First-principles data

orthorhombic Ni₂CrS₄ (Imma, orthorhombic) by r²SCAN → C44 47.0 GPa, C55 40.8 GPa, C66 31.8 GPa
monoclinic Hf₂ZrNiPd₃As₄ (Pm, monoclinic) by r²SCAN → C46 -3.2 GPa
alpha-Bi₂Ti₄O₁₁ by r²SCAN → C44 83.4 GPa, C55 63.7 GPa, C66 59.7 GPa, C15 -3.8 GPa, C25 -16.7 GPa, C35 -5.5 GPa
monoclinic Ti₈Sn₂Bi (C2/m, monoclinic) by r²SCAN → C11 164 GPa, C12 66.8 GPa, C13 50.0 GPa, C22 175 GPa, C23 75.8 GPa, C33 215 GPa